V₃O₅F (P1̄) | HSE06 hybrid DFT | calculated band gap Eg: 1.1 eV
V₆MgO₁₅ (Cm) | HSE06 hybrid DFT | calculated band gap Eg: 0.0 eV
Sc₄Rb₂O₇ (P3̄1m) | r2SCAN meta-GGA | calculated band gap Eg: 4.8 eV
Sn₂Zn₃PtNi (P6₃/mmc) | r2SCAN meta-GGA | calculated band gap Eg: 0.0 eV
MoAlSi (Fdd2) | r2SCAN meta-GGA | calculated band gap Eg: 0.0 eV
Np₅PaS₆ (C2/m) | HSE06 hybrid DFT | calculated band gap Eg: 0.0 eV
Mg4NiO4(OH)2 (P-3m1) | HSE06 hybrid DFT | calculated band gap Eg: 5.1 eV
CoFrCl₃ (P6₃/mmc) | HSE06 hybrid DFT | calculated band gap Eg: 4.3 eV